{"formula": "gaseous ZrCl2(NH2)", "case": "name: amidodichlorozirconium", "xc": "ωB97M-V without VV10//ωB97X-D3(BJ)", "dipole moment [D]": 2.71}
{"formula": "gaseous AlCl2(OSiMe3)", "case": "name: dichloro(trimethylsiloxo)aluminium", "xc": "ωB97M-V without VV10//ωB97X-D3(BJ)", "dipole moment [D]": 1.77}
{"formula": "gaseous TeEtF", "case": "name: ethylfluorotellurium", "xc": "ωB97M-V without VV10//ωB97X-D3(BJ)", "dipole moment [D]": 2.67}
{"formula": "an isolated pair of neutral Ne and Kr atoms", "case": "lowest electronic state found, positive if the Kr end is positive", "xc": "scalar-relativistic r²SCAN", "dipole moment (0.15 Å apart) [D]": 0.54, "dipole moment (0.2 Å apart) [D]": 0.26, "dipole moment (0.25 Å apart) [D]": -0.55, "dipole moment (0.3 Å apart) [D]": -0.09, "dipole moment (0.35 Å apart) [D]": 1.85, "dipole moment (0.4 Å apart) [D]": 2.31}